{"compound": "ScZn2SbO6", "space_group": "R3", "method": "HSE06 hybrid DFT", "average electron effective mass [m₀]": 0.34}
{"compound": "RbMgIrCl₆", "space_group": "P312", "method": "DFT (PBEsol)", "remark": "doubtful", "average electron effective mass [m₀]": 5.38}
{"compound": "YAgSSe", "space_group": "P2₁", "system": "at p = 8 GPa", "method": "r2SCAN meta-GGA", "average electron effective mass [m₀]": 0.57}
{"compound": "AgBC₄N₄ (silver tetracyanoborate)", "space_group": "P-43m", "system": "[001] axis strained uniaxially by +1.6%", "method": "HSE06 hybrid DFT", "average electron effective mass [m₀]": 2.37}